Mg₄RhPd₂ in Cmmm by r2SCAN meta-GGA -> absorption cross section per particle volume (C_abs/V) for a small sphere immersed in water, 400 to 700 nm 26 μm²/μm³, absorption cross section per particle volume (C_abs/V) for a small sphere immersed in water, 700 to 1350 nm 4.7 μm²/μm³
Y₂Rh₃IrSi₄ in P4̄m2 by r2SCAN meta-GGA -> absorption cross section per particle volume (C_abs/V) for a small sphere immersed in water, 400 to 700 nm 21 μm²/μm³, absorption cross section per particle volume (C_abs/V) for a small sphere immersed in water, 700 to 1350 nm 5.0 μm²/μm³
Au₂SnBi in Pm by r2SCAN meta-GGA -> absorption cross section per particle volume (C_abs/V) for a small sphere immersed in water, 400 to 700 nm 11 μm²/μm³, absorption cross section per particle volume (C_abs/V) for a small sphere immersed in water, 700 to 1350 nm 2.1 μm²/μm³
Ca2RuSi2 in C2/m by r2SCAN meta-GGA -> absorption cross section per particle volume (C_abs/V) for a small sphere immersed in water, 400 to 700 nm 17 μm²/μm³, absorption cross section per particle volume (C_abs/V) for a small sphere immersed in water, 700 to 1350 nm 7.5 μm²/μm³